amorphous InGaZnO4 (cooled at 3 K/ps), O atom (bonded to 1 In, 1 Ga and 1 Zn; to 1 In, 2 Ga and 1 Zn without the defect; 3.65 Å from the defect) at an O vacancy (charge +2; the missing O was bonded to 1 In, 1 Ga and 2 Zn; nearest metals Zn at 1.8 Å, Zn at 1.8 Å, Ga at 2.7 Å, In at 3.0 Å and Zn at 3.0 Å) by LAK on r2SCAN geometries (remark: such values missed their lab check; a learned potential made the glass; includes a lasting rearrangement of the glass; the sign means little, as η is near 1) -> quadrupole coupling C_Q of ¹⁷O 2.81 MHz